Calculated properties

Within r2SCAN+rVV10, a bilayer of GaSe-type Ga2SSe (Se-Ga-Ga-S from the bottom) on ZrS2 with its upper layer shifted 5/6 of the cell's long diagonal from AbC CbbC stacking (planes lettered upward from the bottom, anions in caps, common lattice by strain, AbC AccA at slide fraction 1/3) (remark: not checked against measurements) is found to have an energy relative to AbC AccA stacking of 45.36 meV per unit cell, a d_int (distance between the layers' facing atomic planes) of 3.489 Å and an electrostatic potential of the top vacuum region relative to the bottom one of -106.8 mV. gaseous MoH(NH2)2Cp(CO)2 was studied in ωB97X-D3(BJ), where its electric dipole magnitude equals 1.64 D. An O atom (of a hydroxyl; neighbours In at 2.26 Å (which has 5 O), In at 2.27 Å (6 O), In at 2.37 Å (6 O); H at 0.978 Å; 0.98 Å from the defect) at interstitial H (charge +1; as a hydroxyl; nearest metals In at 2.6 Å, In at 2.7 Å, In at 2.7 Å, In at 2.8 Å and In at 2.9 Å) in amorphous oxide of In and Zn in the atomic ratio 1:1 (smeared by 1 eV, energy axis anchored to the peak position measured for ZnO) was studied in LAK with a full core hole on r2SCAN geometries (remark: such values missed their lab check; a learned potential made the glass), where its onset energy of the oxygen K-edge NEXAFS spectrum at the 0.25 Mb level equals 533.37 eV, its absorption-weighted mean photon energy ⟨E⟩ at the O K edge from 528 to 548 eV equals 538.91 eV, its photon energy of the 1st of 2 absorption maxima at the oxygen K edge equals 535.1 eV and its hν at the 2nd of 2 O K-edge absorption maxima equals 538.7 eV. A pair of substitutional Zn and F atoms on the Cu sublattice of copper (space group Fm-3m, cubic) (supercell, N_sites = 108) was studied in PBEsol on rescaled r2SCAN geometries (remark: the same calculation in r2SCAN missed its lab check on indium's pairs in Cu and Ag), where its binding energy of the lowest-energy configuration found (positive = attractive) equals 0.099 eV.